Relaxed structures from a DFT study of these cases:
- MoO2Cl2 adsorbed on a full inhibitor layer of (dimethylamino)dimethyl(octyl)silane (bound by SiMe2(nOct)(NMe2) + H* → SiC10H23* + C2H7N; 2.8 per nm²) on amorphous SiO2 with 4.1 OH per nm²
- the reaction O-[C10H23Si]* + MoO2Cl2 → O-MoOCl2(O[C10H23Si])* at a full inhibitor layer of (dimethylamino)dimethyl(octyl)silane (bound by SiMe2(nOct)(NMe2) + H* → SiC10H23* + C2H7N; 2.8 per nm²) on amorphous SiO2 with 4.1 OH per nm²
- the reaction O-H* + MoO2Cl2 → O-MoO2Cl* + HCl at a full inhibitor layer of (dimethylamino)dimethyl(octyl)silane (bound by SiMe2(nOct)(NMe2) + H* → SiC10H23* + C2H7N; 2.8 per nm²) on amorphous SiO2 with 4.1 OH per nm²
- MoO2Cl2 adsorbed on a full inhibitor layer of (dimethylamino)dimethyl(octyl)silane (bound by SiMe2(nOct)(NMe2) + H* → SiC10H23* + C2H7N; 2.8 per nm²), less one molecule per cell, on amorphous SiO2 with 4.1 OH per nm²
- the reaction O-H* + MoO2Cl2 → O-MoO2Cl* + HCl at a full inhibitor layer of (dimethylamino)dimethyl(octyl)silane (bound by SiMe2(nOct)(NMe2) + H* → SiC10H23* + C2H7N; 2.8 per nm²), less one molecule per cell, on amorphous SiO2 with 4.1 OH per nm²
- the reaction O-[C10H23Si]* + MoO2Cl2 → O-MoOCl2(O[C10H23Si])* at a full inhibitor layer of (dimethylamino)dimethyl(octyl)silane (bound by SiMe2(nOct)(NMe2) + H* → SiC10H23* + C2H7N; 2.8 per nm²), less one molecule per cell, on amorphous SiO2 with 4.1 OH per nm²

They can include metastable forms and reference structures, such as a clean host or a free molecule. Learned potentials proposed many of the starting structures, and made any amorphous part.

A slab (C40Cl2H100MoO62Si33), relaxed in r2SCAN+rVV10 with the first 34 atoms held:
238
Lattice="12.0481 0 0 -0.1842 12.0409 0 0 0 35" pbc="T T F"
H 6.495 8.504 6
H 1.397 2.37 6.221
H 5.891 4.253 6.189
H 11.44 11.547 6.236
O 0.269 11.591 6.618
O 0.771 2.226 6.933
O 8.161 3.645 7.092
H 10.633 4.226 7.212
Si 6.606 3.958 7.436
Si 6.571 8.685 7.449
Si 0.771 0.764 7.654
O 7.192 10.182 7.743
H 2.94 4.14 7.884
Si 9.444 3.98 8.027
O 5.941 2.668 8.147
O 7.549 7.546 8.092
O 5.076 8.57 8.086
O 2.237 0.405 8.21
O 6.488 5.182 8.481
O 9.145 0.083 8.704
O 11.695 0.874 8.784
O 9.067 5.368 8.81
O 3.884 10.753 8.875
O 9.703 2.679 8.951
Si 7.654 6.183 8.968
Si 7.948 10.878 9.001
Si 3.326 0.06 9.346
Si 10.2 1.178 9.301
Si 4.285 9.267 9.312
O 8.806 9.659 9.647
O 2.968 8.441 9.835
O 6.863 11.426 10.101
O 5.329 9.28 10.562
O 2.308 11.819 10.685
Si 3.014 4.299 9.327
O 3.061 5.895 9.461
O 4.478 1.155 9.663
Si 5.365 2.511 9.669
O 4.367 3.727 9.996
O 1.777 3.631 10.139
O 7.295 6.468 10.508
Si 2.861 7.021 10.567
O 6.521 2.628 10.815
O 10.316 1.079 10.905
O 1.403 6.78 11.234
Si 9.179 9.455 11.216
O 10.661 10.005 11.45
O 11.718 3.239 11.56
O 4.121 7.052 11.604
Si 1.281 3.324 11.653
O 9.007 7.943 11.748
Si 7.104 11.476 11.72
O 9.039 3.152 11.77
Si 10.441 2.328 11.945
Si 4.981 8.41 11.921
Si 7.597 2.447 12.019
Si 7.665 7.048 11.963
Si 1.96 0.326 12.098
O 7.903 0.863 12.094
O 8.165 10.343 12.102
O 1.984 1.952 12.192
O 0.253 11.907 12.251
O 6.422 7.968 12.504
O 1.669 4.582 12.631
Si 1.117 6.114 12.686
Si 11.415 10.651 12.716
O 3.986 9.314 12.835
O 5.883 11.268 12.785
O 7.928 5.844 12.988
O 11.621 6.133 13.195
O 0.37 9.46 13.165
O 2.646 11.629 13.253
O 10.718 1.793 13.435
O 7.118 2.832 13.525
O 1.857 7.166 13.697
O 10.385 11.223 13.837
Si 3.283 10.294 13.901
H 4.528 6.916 14.007
H 4.756 4.094 14.248
Si 1.089 8.505 14.247
Si 5.877 11.404 14.416
Si 10.311 0.657 14.522
Si 8.443 5.558 14.506
O 9.221 4.12 14.59
Si 11.19 6.527 14.731
O 9.594 6.68 14.823
O 6.17 0.883 14.887
O 8.755 1 14.872
Si 7.417 1.944 14.876
H 5.541 8.053 14.932
O 2.258 9.459 14.853
O 4.422 10.842 14.927
C 4.853 7.211 15.002
H 10.047 4.109 15.088
O -0.119 7.923 15.158
O 6.934 10.483 15.198
C 4.6 4.28 15.315
H 3.538 4.52 15.445
O 7.199 5.601 15.502
H 3.96 7.531 15.544
O 11.744 5.394 15.745
O 11.24 0.777 15.825
H 4.807 3.355 15.851
Si 5.593 5.755 15.882
H 11.672 9.928 16.043
O 7.299 2.784 16.241
H 2.354 0.044 16.313
O 7.913 8.153 16.34
H 4.605 10.136 16.339
H 1.869 1.711 16.485
O 9.352 10.405 16.472
Mo 7.814 9.775 16.731
C 1.826 0.737 16.981
C 0.001 10.292 16.992
Si 0.06 0.104 17.085
H 1.038 9.974 17.109
H 8.276 0.208 17.287
H 1.433 7.625 17.256
H 1.428 3.627 17.363
Si -0.002 5.567 17.388
H 6.483 0.086 17.468
Cl 5.064 9.673 17.512
H 2.369 6.182 17.636
H 11.821 3.103 17.658
H 9.588 5.819 17.677
C 5.389 6.058 17.726
Si 7.302 2.359 17.845
C 1.422 6.698 17.836
H 4.811 6.983 17.821
H 11.447 9.803 17.759
C 7.405 0.5 17.883
C 0.511 3.864 17.909
H 10.43 7.338 17.927
H 4.855 2.805 18.131
H 9.685 2.79 18.122
H 4.738 5.277 18.136
C 10.48 6.261 18.123
H 7.313 6.939 18.144
H 3.618 1.022 18.156
C 2.56 0.805 18.331
H 10.162 0.702 18.471
H 7.226 5.247 18.492
H 8.763 4.171 18.638
C 6.656 6.175 18.564
C 11.222 0.545 18.672
C 8.794 3.081 18.69
H 2.705 10.736 18.691
C 5.751 2.854 18.751
H 7.523 0.12 18.895
H 2.169 1.654 18.904
H 0.737 3.799 18.974
Cl 7.911 9.575 19.05
H 11.61 1.436 19.164
H 5.816 3.851 19.177
H 10.425 6.119 19.204
C 2.269 11.597 19.209
C 1.31 7.03 19.336
H 2.977 8.397 19.4
H 1.216 11.35 19.369
H 11.102 11.756 19.38
H 0.515 7.771 19.477
H 5.611 2.159 19.583
H 5.054 0.216 19.727
H 0.989 6.144 19.903
H 3.364 6.765 19.906
H 10.984 3.304 20.039
C 6.412 6.499 20.031
C 2.595 7.542 19.973
H 5.956 7.494 20.107
H 9.023 1.557 20.206
C 8.954 2.648 20.153
H 8.473 7.016 20.292
H 4.751 10.631 20.338
H 5.682 5.799 20.461
C 4.461 11.666 20.552
C 2.94 11.773 20.572
H 8.062 2.921 20.731
C 10.206 3.24 20.804
C 7.702 6.46 20.838
H 8.058 5.423 20.895
H 2.836 0.709 20.982
H 7.263 0.327 21.093
H 10.018 4.273 21.119
H 2.553 11.027 21.275
C 2.404 7.948 21.431
H 0.731 2.923 21.484
H 1.742 8.822 21.478
H 4.298 8.964 21.541
H 10.79 1.367 21.657
H 6.797 10.805 21.823
C 5.274 0.071 21.865
C 6.592 11.876 21.942
H 5.064 1.138 22.022
C 10.751 2.419 21.965
H 1.882 7.145 21.967
C 3.714 8.257 22.143
C 7.589 7.039 22.24
H 4.32 7.344 22.194
H 7.26 8.081 22.162
C 0.103 2.854 22.384
H 9.698 7.411 22.407
H 4.6 11.59 22.696
H 2.774 2.409 22.795
H 10.069 2.461 22.823
H 0.071 3.864 22.809
H 6.806 6.513 22.802
H 0.774 0.89 22.923
C 8.903 6.955 23.01
H 9.175 5.899 23.124
C 7.387 0.344 23.24
H 8.461 0.156 23.283
H 7.23 1.421 23.346
C 0.768 1.896 23.363
C 3.543 8.83 23.543
H 2.983 9.773 23.483
H 5.505 9.69 23.585
C 2.197 2.287 23.72
H 9.578 9.569 23.738
H 7.824 9.45 23.837
H 2.894 0.281 24.13
H 6.744 11.899 24.105
H 2.195 3.268 24.208
H 2.929 8.154 24.151
C 4.876 9.077 24.239
H 0.168 1.823 24.278
C 8.754 9.141 24.315
C 8.875 7.623 24.383
H 5.404 8.124 24.352
C 2.879 1.262 24.613
H 3.912 1.537 24.834
H 9.788 7.36 24.926
H 8.043 7.213 24.968
H 8.775 9.589 25.309
H 4.253 10.732 25.493
H 2.35 1.153 25.563
C 4.735 9.756 25.593
H 5.706 9.91 26.067
H 4.124 9.156 26.272

A slab (C40ClH99MoO62Si33), relaxed in r2SCAN+rVV10 with the first 34 atoms held:
236
Lattice="12.0481 0 0 -0.1842 12.0409 0 0 0 35" pbc="T T F"
H 6.495 8.504 6
H 1.397 2.37 6.221
H 5.891 4.253 6.189
H 11.44 11.547 6.236
O 0.269 11.591 6.618
O 0.771 2.226 6.933
O 8.161 3.645 7.092
H 10.633 4.226 7.212
Si 6.606 3.958 7.436
Si 6.571 8.685 7.449
Si 0.771 0.764 7.654
O 7.192 10.182 7.743
H 2.94 4.14 7.884
Si 9.444 3.98 8.027
O 5.941 2.668 8.147
O 7.549 7.546 8.092
O 5.076 8.57 8.086
O 2.237 0.405 8.21
O 6.488 5.182 8.481
O 9.145 0.083 8.704
O 11.695 0.874 8.784
O 9.067 5.368 8.81
O 3.884 10.753 8.875
O 9.703 2.679 8.951
Si 7.654 6.183 8.968
Si 7.948 10.878 9.001
Si 3.326 0.06 9.346
Si 10.2 1.178 9.301
Si 4.285 9.267 9.312
O 8.806 9.659 9.647
O 2.968 8.441 9.835
O 6.863 11.426 10.101
O 5.329 9.28 10.562
O 2.308 11.819 10.685
Si 3.016 4.296 9.327
O 3.058 5.892 9.455
O 4.477 1.156 9.661
Si 5.366 2.51 9.668
O 4.373 3.73 9.996
O 1.787 3.616 10.141
O 7.302 6.467 10.511
Si 2.862 7.018 10.562
O 6.528 2.626 10.809
O 10.323 1.086 10.906
O 1.404 6.774 11.228
Si 9.166 9.466 11.223
O 10.639 10.035 11.47
O 11.729 3.24 11.568
O 4.123 7.043 11.597
Si 1.295 3.312 11.658
Si 7.097 11.493 11.712
O 9.041 3.16 11.774
O 9.004 7.952 11.754
Si 10.445 2.337 11.943
Si 4.979 8.404 11.919
Si 7.598 2.452 12.019
Si 7.669 7.046 11.966
Si 1.973 0.308 12.114
O 7.919 0.87 12.092
O 8.137 10.343 12.104
O 1.99 1.938 12.202
O 0.261 11.899 12.284
O 6.418 7.953 12.508
O 1.69 4.575 12.629
Si 1.129 6.105 12.681
Si 11.399 10.659 12.744
O 5.84 11.322 12.731
O 3.985 9.292 12.841
O 7.951 5.843 12.988
O 11.635 6.109 13.198
O 0.322 9.448 13.2
O 2.661 11.606 13.262
O 10.718 1.804 13.438
O 7.093 2.844 13.516
O 1.86 7.169 13.685
Si 3.315 10.279 13.934
O 10.363 11.241 13.866
H 4.435 6.945 14.084
H 4.71 4.12 14.273
Si 1.087 8.498 14.255
Si 5.85 11.429 14.364
Si 10.273 0.688 14.522
Si 8.449 5.53 14.505
O 9.2 4.078 14.602
Si 11.219 6.489 14.741
O 9.622 6.622 14.845
O 6.143 0.894 14.875
O 8.722 1.034 14.861
Si 7.378 1.966 14.878
H 5.554 8.05 14.898
O 2.252 9.453 14.856
O 4.475 10.802 14.924
C 4.849 7.234 15.049
O 7.068 10.547 15.006
H 10.045 4.063 15.066
O -0.098 7.885 15.179
C 4.564 4.305 15.341
H 3.508 4.566 15.477
O 7.189 5.568 15.482
O 11.791 5.351 15.741
H 4.016 7.607 15.651
O 11.141 0.8 15.868
H 4.756 3.373 15.872
Si 5.596 5.758 15.896
O 7.854 8.074 16.141
H 11.186 9.908 16.084
O 7.237 2.791 16.251
H 2.087 11.969 16.274
H 1.796 1.598 16.456
Mo 7.492 9.645 16.58
H 0.748 9.854 16.815
C 1.751 0.622 16.947
C 11.784 10.245 16.928
Si 12.013 0.056 17.08
H 8.072 0.181 17.288
H 1.5 7.581 17.267
O 8.893 10.214 17.327
H 1.473 3.566 17.366
Si 0.057 5.523 17.38
H 6.294 0.163 17.486
H 11.853 3.068 17.628
H 2.432 6.13 17.624
H 9.652 5.778 17.69
C 5.444 6.063 17.747
C 1.486 6.645 17.833
H 4.862 6.984 17.849
H 11.343 9.791 17.817
C 7.238 0.524 17.9
Si 7.236 2.375 17.86
C 0.552 3.814 17.9
H 10.495 7.303 17.898
Cl 5.75 9.493 18.015
H 3.51 1.037 18.139
H 9.635 2.641 18.105
C 10.547 6.231 18.12
H 7.383 6.945 18.09
H 4.811 2.909 18.19
H 4.811 5.282 18.179
C 2.487 0.676 18.293
H 7.3 5.269 18.496
H 2.969 10.67 18.492
H 8.831 4.12 18.553
C 6.733 6.2 18.552
H 10.155 0.277 18.663
C 11.226 0.485 18.716
C 8.779 3.036 18.664
C 5.718 2.923 18.796
H 7.352 0.104 18.9
H 1.999 1.419 18.936
H 11.366 1.514 19.039
H 0.76 3.734 18.968
H 1.352 10.948 19.092
C 2.353 11.388 19.05
H 5.816 3.906 19.249
H 10.501 6.112 19.204
C 1.378 6.954 19.339
H 3.031 8.336 19.442
H 0.582 7.692 19.493
H 11.454 11.879 19.494
H 5.574 2.209 19.612
H 4.961 0.269 19.775
H 1.057 6.059 19.892
H 3.439 6.691 19.89
H 10.966 3.271 20.025
C 6.534 6.572 20.016
C 2.661 7.457 19.987
C 8.915 2.661 20.145
H 5.961 7.505 20.08
H 8.935 1.57 20.238
H 8.492 7.432 20.176
H 4.837 10.66 20.332
H 5.924 5.81 20.522
C 2.887 11.542 20.476
C 4.405 11.641 20.558
H 8.034 2.995 20.707
H 8.395 5.777 20.738
C 7.861 6.737 20.744
C 10.187 3.22 20.79
H 2.62 0.397 20.925
H 10.026 4.256 21.111
H 2.56 10.699 21.095
H 7.076 0.552 21.23
H 0.711 2.797 21.472
C 2.473 7.809 21.458
H 1.758 8.638 21.542
H 10.716 1.33 21.643
H 4.309 8.927 21.557
C 5.097 0.072 21.912
H 6.744 10.988 21.914
C 10.711 2.383 21.95
H 2.01 6.961 21.979
C 6.427 12.031 22.048
H 4.772 1.106 22.085
C 7.739 7.242 22.174
H 4.428 7.302 22.19
C 3.773 8.181 22.157
H 7.257 8.227 22.163
H 9.787 7.895 22.261
C 0.075 2.773 22.368
H 7.07 6.584 22.744
H 4.444 11.517 22.706
H 2.722 2.24 22.814
H 10.031 2.447 22.808
H 0.08 3.794 22.77
H 9.504 6.306 22.945
C 9.088 7.319 22.881
H 0.676 0.799 22.956
C 7.118 0.52 23.381
C 0.697 1.814 23.375
H 8.204 0.436 23.464
H 6.853 1.573 23.505
H 2.979 9.641 23.521
C 3.587 8.728 23.565
H 5.507 9.68 23.594
C 2.134 2.168 23.737
H 9.533 9.969 23.703
H 7.799 9.668 23.806
H 2.756 0.153 24.218
H 2.161 3.163 24.194
H 3.016 8.013 24.171
H 6.493 12.009 24.216
H 0.085 1.779 24.284
C 9.036 7.937 24.277
C 4.912 9.036 24.252
C 8.761 9.437 24.266
H 5.486 8.109 24.36
C 2.773 1.148 24.669
H 9.987 7.753 24.786
H 3.814 1.394 24.889
H 8.268 7.425 24.868
H 8.746 9.847 25.277
H 4.23 10.665 25.509
H 2.233 1.089 25.618
C 4.749 9.708 25.608
H 5.715 9.899 26.079
H 4.163 9.085 26.288

A slab (C40H100O60Si33), relaxed in r2SCAN+rVV10 with the first 34 atoms held:
233
Lattice="12.0481 0 0 -0.1842 12.0409 0 0 0 37.5" pbc="T T F"
H 6.495 8.504 6
H 1.397 2.37 6.221
H 5.891 4.253 6.189
H 11.44 11.547 6.235
O 0.269 11.591 6.618
O 0.771 2.226 6.933
O 8.161 3.645 7.092
H 10.633 4.226 7.212
Si 6.606 3.958 7.436
Si 6.571 8.685 7.449
Si 0.771 0.764 7.654
O 7.192 10.182 7.743
H 2.94 4.14 7.884
Si 9.444 3.98 8.027
O 5.941 2.668 8.148
O 7.549 7.546 8.092
O 5.076 8.57 8.086
O 2.237 0.405 8.21
O 6.488 5.182 8.481
O 9.145 0.083 8.704
O 11.695 0.874 8.784
O 9.067 5.368 8.81
O 3.884 10.753 8.875
O 9.703 2.679 8.951
Si 7.654 6.183 8.968
Si 7.948 10.878 9.001
Si 3.326 0.06 9.347
Si 10.2 1.178 9.301
Si 4.285 9.267 9.312
O 8.806 9.659 9.647
O 2.968 8.441 9.835
O 6.863 11.426 10.101
O 5.329 9.28 10.562
O 2.308 11.819 10.685
Si 3.007 4.299 9.331
O 3.016 5.894 9.475
O 4.474 1.162 9.661
Si 5.362 2.518 9.666
O 4.372 3.742 9.989
O 1.789 3.608 10.15
O 7.31 6.465 10.517
Si 2.849 7.026 10.582
O 6.53 2.645 10.797
O 10.336 1.095 10.906
Si 9.176 9.475 11.22
O 1.403 6.795 11.288
O 10.659 10.021 11.46
O 11.73 3.261 11.57
O 4.124 7.041 11.6
Si 1.296 3.316 11.669
Si 7.088 11.501 11.704
O 9.046 3.165 11.789
O 8.997 7.969 11.758
Si 10.454 2.347 11.945
Si 4.973 8.406 11.92
O 7.928 0.876 12.047
Si 7.598 2.455 12.006
Si 7.664 7.06 11.97
Si 1.996 0.306 12.124
O 8.155 10.364 12.112
O 1.983 1.937 12.21
O 0.292 11.868 12.297
O 6.407 7.954 12.519
O 1.694 4.576 12.645
Si 1.151 6.11 12.741
Si 11.431 10.627 12.737
O 5.833 11.327 12.708
O 3.975 9.288 12.839
O 7.973 5.89 13.02
O 0.332 9.4 13.203
O 11.675 6.122 13.315
O 2.7 11.621 13.27
O 10.758 1.798 13.43
O 7.075 2.811 13.504
O 1.907 7.161 13.743
O 10.386 11.215 13.848
Si 3.349 10.292 13.945
Si 1.13 8.501 14.284
H 7.863 10.234 14.307
H 4.643 4.612 14.437
Si 5.915 11.331 14.36
Si 10.278 0.67 14.482
Si 8.49 5.661 14.543
H 4.49 7.404 14.514
O 9.234 4.21 14.604
O 8.713 0.966 14.737
Si 7.375 1.889 14.828
Si 11.236 6.546 14.842
O 6.169 0.804 14.89
O 9.641 6.783 14.888
O 2.269 9.484 14.865
O 7.108 10.376 14.888
O 4.521 10.761 14.935
H 9.944 4.123 15.25
O -0.033 7.93 15.263
H 5.77 8.357 15.298
C 4.65 4.615 15.532
C 5.011 7.59 15.453
O 7.277 5.808 15.563
O 11.068 0.789 15.877
H 4.965 3.629 15.865
H 3.615 4.773 15.855
O 11.697 5.4 15.891
Si 5.73 6.015 16.115
H 10.619 9.682 16.059
O 7.329 2.717 16.2
H 4.273 7.991 16.154
H 1.416 11.13 16.284
C 10.366 10.206 16.979
H 9.279 10.315 17.017
H 2.348 6.415 17.113
H 1.679 0.596 17.167
C 1.062 11.628 17.19
Si 11.26 11.83 17.16
H 8.331 0.069 17.271
H 1.185 7.717 17.377
H 11.853 3.147 17.458
Si 0.034 5.552 17.52
H 6.432 11.828 17.55
H 4.687 1.893 17.643
H 2.244 3.112 17.554
C 1.48 6.719 17.703
H 7.722 7.351 17.677
Si 7.127 2.194 17.766
H 10.656 9.559 17.813
H 3.591 10.519 17.764
C 7.481 0.365 17.886
H 10.364 7.284 17.869
C 5.895 6.227 17.968
H 6.33 8.353 18.015
H 5.066 3.511 18.244
C 0.294 3.816 18.179
H 9.7 5.683 18.196
C 5.365 2.464 18.284
C 10.584 6.313 18.323
C 6.817 7.411 18.295
H 9.311 3.119 18.404
H 6.293 5.32 18.435
H 4.904 6.386 18.413
H 1.256 9.836 18.4
C 1.568 10.887 18.433
C 1.695 3.268 18.488
C 3.078 10.976 18.619
H 3.352 12.038 18.602
H 9.944 1.06 18.69
H 8.029 4.271 18.669
H 1.789 6.79 18.748
C 10.915 0.576 18.771
C 8.294 3.216 18.806
H 7.691 0.071 18.918
H 1.581 2.269 18.93
H 2.998 4.95 18.862
H 11.634 1.316 19.127
H 11.726 3.752 19.084
H 5.221 2.112 19.31
H 9.069 8.478 19.32
H 1.096 11.309 19.331
C 2.566 4.115 19.421
H 10.73 6.467 19.395
H 10.645 11.84 19.537
H 5.695 10.557 19.624
H 3.412 3.5 19.727
C 7.242 7.464 19.756
H 11.064 9.043 19.942
H 3.584 9.276 19.872
H 7.8 9.546 19.872
C 3.568 10.372 19.934
H 7.686 6.496 20.024
C 8.256 8.563 20.046
H 4.916 11.998 20.237
C 8.286 2.868 20.295
C 4.938 10.905 20.337
H 8.561 1.815 20.424
H 0.952 5.166 20.418
H 6.359 7.581 20.399
H 7.269 2.962 20.698
H 10.21 3.76 20.658
C 1.889 4.656 20.673
H 2.849 10.621 20.724
H 2.94 6.532 20.828
H 4.74 4.871 20.964
H 0.863 7.807 21.035
C 11.249 9.2 21.01
C 9.221 3.739 21.129
H 8.86 4.773 21.1
H -0.139 10.072 21.069
H 1.901 1.133 21.163
H 11.685 2.354 21.325
H 1.609 3.823 21.327
C 2.776 5.635 21.442
H 9.586 10.51 21.417
H 11.385 7.086 21.541
C 8.818 8.503 21.462
H 7.433 11.14 21.505
C -0.061 7.997 21.583
H 9.184 7.488 21.658
C 9.934 9.515 21.724
H 5.58 9.495 21.85
C 5.375 10.569 21.757
C 4.137 5.085 21.855
H 6.578 0.393 22.056
H 11.717 12.025 22.051
C 1.791 0.912 22.23
H 9.654 1.167 22.186
H 6.893 5.396 22.182
H 4.975 7.023 22.242
H 8.002 8.664 22.175
C 6.604 11.365 22.185
H 2.242 5.978 22.336
C 11.591 2.079 22.382
H 4.008 4.127 22.376
H 4.552 10.783 22.45
H 2.155 12.032 22.435
C 0.324 0.794 22.619
C 9.344 3.278 22.581
H 0.202 8.166 22.63
C 4.908 6.052 22.747
H 2.28 1.719 22.783
C 10.121 1.973 22.765
H 10.126 9.583 22.801
H 0.005 2.898 22.95
H 8.338 3.164 23
C 6.305 5.555 23.089
H 9.833 4.062 23.171
H 6.261 4.605 23.627
C 7.029 11.103 23.623
H 0.243 0.51 23.674
H 4.339 6.228 23.666
H 6.848 6.267 23.714
H 10.051 1.665 23.815
H 7.245 10.044 23.785
H 7.926 11.668 23.885
H 6.238 11.387 24.321

A slab (C40H100O60Si33), relaxed in r2SCAN+rVV10 with the first 34 atoms held:
233
Lattice="12.0481 0 0 -0.1842 12.0409 0 0 0 37.5" pbc="T T F"
H 6.495 8.504 6
H 1.397 2.37 6.221
H 5.891 4.253 6.189
H 11.44 11.547 6.235
O 0.269 11.591 6.618
O 0.771 2.226 6.933
O 8.161 3.645 7.092
H 10.633 4.226 7.212
Si 6.606 3.958 7.436
Si 6.571 8.685 7.449
Si 0.771 0.764 7.654
O 7.192 10.182 7.743
H 2.94 4.14 7.884
Si 9.444 3.98 8.027
O 5.941 2.668 8.148
O 7.549 7.546 8.092
O 5.076 8.57 8.086
O 2.237 0.405 8.21
O 6.488 5.182 8.481
O 9.145 0.083 8.704
O 11.695 0.874 8.784
O 9.067 5.368 8.81
O 3.884 10.753 8.875
O 9.703 2.679 8.951
Si 7.654 6.183 8.968
Si 7.948 10.878 9.001
Si 3.326 0.06 9.347
Si 10.2 1.178 9.301
Si 4.285 9.267 9.312
O 8.806 9.659 9.647
O 2.968 8.441 9.835
O 6.863 11.426 10.101
O 5.329 9.28 10.562
O 2.308 11.819 10.685
Si 3.004 4.302 9.331
O 3.015 5.897 9.475
O 4.475 1.163 9.663
Si 5.36 2.52 9.664
O 4.369 3.743 9.989
O 1.785 3.613 10.151
O 7.321 6.459 10.524
Si 2.846 7.027 10.586
O 6.537 2.656 10.786
O 10.34 1.1 10.905
Si 9.181 9.478 11.219
O 1.406 6.794 11.298
O 10.661 10.031 11.451
O 11.737 3.26 11.585
O 4.124 7.043 11.602
Si 1.304 3.321 11.674
Si 7.094 11.5 11.702
O 9.054 3.171 11.807
O 9 7.974 11.757
Si 4.971 8.408 11.92
O 7.94 0.877 12.014
Si 10.461 2.344 11.951
Si 7.606 2.453 11.989
Si 7.667 7.067 11.976
Si 2 0.315 12.121
O 8.16 10.365 12.115
O 1.997 1.944 12.208
O 0.294 11.883 12.29
O 6.406 7.961 12.519
O 1.709 4.576 12.65
Si 11.455 10.622 12.722
O 5.845 11.336 12.719
Si 1.158 6.108 12.756
O 3.975 9.295 12.835
O 7.971 5.923 13.059
O 0.384 9.401 13.137
O 11.688 6.112 13.336
O 2.706 11.634 13.268
O 10.753 1.776 13.429
O 7.065 2.77 13.489
O 1.916 7.163 13.754
Si 3.343 10.298 13.941
O 10.427 11.184 13.865
H 4.708 4.767 14.337
Si 1.135 8.514 14.263
H 7.865 10.219 14.327
Si 5.912 11.309 14.37
Si 10.282 0.641 14.474
Si 8.479 5.735 14.594
H 4.441 7.492 14.601
O 8.697 0.895 14.679
Si 7.373 1.828 14.789
O 9.183 4.281 14.761
O 6.154 0.778 14.925
Si 11.254 6.566 14.86
O 9.663 6.83 14.877
O 2.264 9.498 14.862
O 7.1 10.351 14.898
O 4.514 10.751 14.938
O -0.049 7.99 15.23
H 5.778 8.409 15.325
C 4.706 4.682 15.429
C 5.004 7.667 15.518
H 8.882 3.814 15.552
O 7.295 5.943 15.644
H 5.056 3.685 15.686
H 3.662 4.77 15.751
O 11.019 0.793 15.89
O 11.791 5.504 15.943
O 7.423 2.696 16.147
Si 5.721 6.076 16.139
H 4.308 8.097 16.244
H 10.722 9.691 16.29
H 1.34 11.06 16.338
H 1.757 0.647 16.94
H 2.405 6.572 17.067
H 9.362 10.334 17.215
C 10.453 10.268 17.175
C 1.09 11.729 17.168
Si 11.288 11.934 17.214
H 8.368 0.094 17.342
H 1.259 7.876 17.395
H 4.714 1.784 17.472
H 2.184 3.113 17.641
H 11.803 3.352 17.586
Si 0.111 5.71 17.556
H 6.467 11.835 17.581
Si 7.116 2.216 17.725
C 1.569 6.874 17.705
H 3.04 9.693 17.759
H 3.698 11.312 17.83
C 7.496 0.399 17.92
H 10.405 7.43 17.868
H 4.956 3.456 17.997
C 5.745 6.184 18.009
H 6.318 8.275 18.003
C 5.315 2.435 18.114
H 10.77 9.692 18.051
C 0.311 3.993 18.282
H 9.801 5.827 18.297
H 4.703 6.345 18.321
H 7.65 7.169 18.261
H 9.263 3.179 18.386
C 10.67 6.489 18.356
C 3.061 10.601 18.372
H 7.977 4.361 18.474
H 6.057 5.255 18.495
C 6.601 7.348 18.521
C 1.645 11.157 18.476
C 1.672 3.351 18.579
C 8.229 3.323 18.73
H 1.935 6.945 18.732
C 10.974 0.764 18.784
H 3.061 4.972 18.813
H 0.997 10.35 18.847
H 9.897 0.913 18.85
H 11.46 1.73 18.905
H 7.681 0.145 18.969
H 5.13 2.128 19.148
H 1.503 2.386 19.076
H 11.764 4.002 19.205
H 1.612 11.935 19.248
C 2.612 4.194 19.439
H 10.85 6.696 19.415
H 11.268 0.139 19.633
H 9.071 8.261 19.612
H 4.47 9.578 19.664
C 3.669 10.318 19.747
H 3.447 3.567 19.766
H 5.099 11.902 19.799
H 6.955 9.662 19.936
C 6.455 7.57 20.025
H 9.317 10.611 20.122
C 8.16 3.124 20.244
H 3.685 0.355 20.321
H 5.389 7.677 20.251
H 11.372 9.066 20.342
H 1.175 5.516 20.383
H 2.904 9.871 20.399
C 4.234 11.58 20.392
H 8.489 2.106 20.488
H 7.12 3.195 20.59
H 10.023 4.128 20.613
H 3.602 6.306 20.613
H 6.782 6.67 20.564
C 8.719 8.611 20.586
C 7.207 8.788 20.554
C 2.015 4.87 20.667
H 8.615 5.139 20.821
C 9.47 9.891 20.934
C 9.004 4.133 21.016
H 11.493 10.632 21.113
C 10.966 9.674 21.161
H 1.044 0.816 21.25
H 11.085 2.339 21.326
H 8.963 7.817 21.303
H 1.599 4.121 21.353
C 3.074 5.712 21.371
H 6.861 9.02 21.568
H 6.455 0.8 21.731
H 3.835 5.051 21.806
H 9.034 10.346 21.834
C 4.662 11.422 21.843
H 5.309 10.543 21.94
H 1.809 7.333 21.978
C 1.062 0.822 22.344
H 4.935 1.486 22.274
H 4.207 8.011 22.307
C 5.584 0.606 22.371
C 11.082 2.343 22.423
C 2.543 6.658 22.437
C 9.041 3.887 22.523
C 11.28 9.011 22.497
H 3.783 11.224 22.468
H 11.063 0.208 22.628
H 9.032 1.72 22.598
H 10.858 8.006 22.561
H 1.745 1.619 22.653
H 11.707 3.194 22.727
H 0.307 8.925 22.655
H 1.303 11.912 22.675
C 11.713 1.045 22.91
C 9.662 2.551 22.938
H 8.021 3.947 22.921
H 9.602 4.699 22.998
C 3.646 7.485 23.089
H 1.999 6.096 23.207
H 10.868 9.598 23.322
H 4.361 6.809 23.572
H 2.466 9.225 23.622
C 6.038 0.452 23.815
H 6.512 11.626 23.925
H 11.751 1.043 24.005
H 9.665 2.491 24.031
C 3.122 8.493 24.103
H 6.584 1.331 24.164
H 5.185 0.302 24.48
H 3.935 9.044 24.579
H 2.544 8 24.889
